First-principles data

Within PBE, a neutral Na vacancy defect in ordered Na$_{0.5}$K$_{0.5}$Cl in P4/mmm (32-atom simulation cell) (remark: doubtful: the moment doesn't fit the electron count, so bands are partly filled on this k-mesh) is found to have a net spin moment of the cell of 0.809 μB and a largest spin moment on one atom of 0.053 μB.